Simulation summary

## Ga-Zn-O in the amorphous phase (Ga:Zn at. ratio 1:1), Zn atom (bonded to 4 O at 1.97 to 2.05 Å), defect-free, melt-quenched sample 6
HSE06 on r2SCAN geometries results
remark: such values missed their lab check; a learned potential made the glass
⁶⁷Zn NQCC (C_Q): -15.0 MHz

## In-Zn-O in the amorphous phase (In:Zn at. ratio 1:2), Zn atom (bonded to 4 O; 2.77 Å from the defect) at interstitial H (charge -1; as a hydroxyl; nearest metals Zn at 2.5 Å, Zn at 2.6 Å, Zn at 2.6 Å, In at 2.7 Å and In at 2.7 Å)
HSE06 on r2SCAN geometries results
remark: such values missed their lab check; a learned potential made the glass; it may ionize in a larger cell; metals trap two of the electrons, and in HSE06 such forms are almost never as stable as charge +1; includes a lasting rearrangement of the glass
⁶⁷Zn NQCC (C_Q): 16.7 MHz

## Ga-Zn-O in the amorphous phase (Ga:Zn at. ratio 1:5), Zn atom (bonded to 4 O at 1.95 to 2.03 Å), defect-free, melt-quenched sample 7
HSE06 on r2SCAN geometries results
remark: such values missed their lab check; a learned potential made the glass
⁶⁷Zn NQCC (C_Q): 11.8 MHz

## Ga-Zn-O in the amorphous phase (Ga:Zn at. ratio 1:2), Zn atom (bonded to 4 O; 3.88 Å from the defect) at an O vacancy holding one H (charge -1; as H on metal; the missing O was bonded to 1 Ga and 3 Zn; nearest metals Zn at 1.8 Å, Zn at 1.9 Å, Ga at 2.3 Å, Zn at 2.4 Å and Zn at 3.3 Å)
LAK on r2SCAN geometries results
remark: such values missed their lab check; a learned potential made the glass; metals trap two of the electrons, and in HSE06 such forms are almost never as stable as charge +1; includes a lasting rearrangement of the glass
⁶⁷Zn NQCC (C_Q): 9.7 MHz